Calculated properties

1. Pa₃Co₃Sb₄ (I-43d, cubic): r2SCAN+rVV10 density 11.27 g/cm³, energy above competing phases -192 meV/atom, cohesive energy 5.36 eV/atom
2. TiNiSi (F-43m, cubic): r2SCAN density 5.26 g/cm³, energy above competing phases 47 meV/atom, cohesive energy 5.49 eV/atom
3. Ba₃AsN (P6₃/m, hexagonal): r2SCAN+rVV10 density 5.54 g/cm³, cohesive energy 3.98 eV/atom
4. Li₄Cu₂SbAs (P-4m2, tetragonal): r2SCAN density 5.08 g/cm³, cohesive energy 2.94 eV/atom
5. GdSbO₂Br₂ (P4mm, tetragonal): r2SCAN+rVV10 density 6.65 g/cm³, cohesive energy 4.79 eV/atom
6. 2H-AgNiO2 (P63/mmc): r2SCAN density 7.29 g/cm³, energy above competing phases -62 meV/atom, cohesive energy 4.11 eV/atom, states at Fermi level 0.38 per eV per atom
7. Sr3Al2Si4 (P-3m1): PBE density 3.25 g/cm³, energy above competing phases 15 meV/atom, cohesive energy 3.70 eV/atom, states at Fermi level 0.41 per eV per atom
8. K₅(CN₂)₂(N₃) (I4/mmm, tetragonal): r2SCAN+rVV10 density 2.15 g/cm³, energy above competing phases 8 meV/atom, cohesive energy 4.34 eV/atom
9. Er3Sc (Pm-3m): r2SCAN density 7.79 g/cm³, states at Fermi level 1.41 per eV per atom
10. La3Ir4Ge16 (I4/mmm): r2SCAN density 8.46 g/cm³, cohesive energy 4.89 eV/atom, states at Fermi level 0.342 per eV per atom
11. ThPoTe₃ (P4/nmm, tetragonal): rev-vdW-DF2 density 8.30 g/cm³, energy above competing phases 37 meV/atom, states at Fermi level 0.46 per eV per atom
12. Na₂CaSbH (P4/mmm, tetragonal): r2SCAN+rVV10 density 3.25 g/cm³, energy above competing phases 13 meV/atom, cohesive energy 2.64 eV/atom
13. LaRe4Ge2 (Cmmm): r2SCAN density 13.41 g/cm³, energy above competing phases -5 meV/atom, states at Fermi level 0.41 per eV per atom
14. ZrTiSn (P6₃/mmc, hexagonal): r2SCAN density 7.13 g/cm³, energy above competing phases 50 meV/atom, cohesive energy 5.03 eV/atom, states at Fermi level 0.24 per eV per atom
15. SnP2Se6 (R3): rev-vdW-DF2 density 4.68 g/cm³, energy above competing phases 6 meV/atom
16. Y3Ge4 (Cmcm): r2SCAN density 5.97 g/cm³, energy above competing phases -7 meV/atom, cohesive energy 4.85 eV/atom, states at Fermi level 0.28 per eV per atom
17. cesium lithium molybdate (F-43m, cubic): r2SCAN density 3.19 g/cm³, energy above competing phases 75 meV/atom, cohesive energy 5.00 eV/atom
18. Li3NbS4 (P-43m): r2SCAN density 1.80 g/cm³, energy above competing phases 50 meV/atom, cohesive energy 4.18 eV/atom; vs lab value: Li3NbS4 (rock salt): density 2.92 g/cm³ (powder, mechanochemically prepared, may contain amorphous phase, gas pycnometry)
19. Li₂Cd₃H (P-3m1, trigonal): r2SCAN density 5.92 g/cm³, energy above competing phases 108 meV/atom, cohesive energy 1.62 eV/atom, states at Fermi level 0.27 per eV per atom
20. LaScN₂ (R-3m, rhombohedral): r2SCAN+rVV10 density 5.99 g/cm³, energy above competing phases 188 meV/atom, cohesive energy 6.24 eV/atom
21. RbAgO (I4/mmm, tetragonal): r2SCAN+rVV10 density 4.89 g/cm³, energy above competing phases -36 meV/atom, cohesive energy 3.14 eV/atom
22. tetragonal lanthanum oxyfluoride (P4/nmm, tetragonal): r2SCAN density 5.97 g/cm³, energy above competing phases -58 meV/atom, cohesive energy 6.71 eV/atom; vs lab value: LaOF (CaF2 type, Fm-3m): density 6 g/cm³ (X-ray density from lattice constants, X-ray diffraction)
23. Sn₂Sb₂PoTe₄ (P-3m1, trigonal): optB86b-vdW density 6.76 g/cm³, energy above competing phases 21 meV/atom, states at Fermi level 0.00 per eV per atom
24. Na₃AgHf₂O₆ (C2/m, monoclinic): r2SCAN density 6.93 g/cm³, energy above competing phases 39 meV/atom, cohesive energy 5.58 eV/atom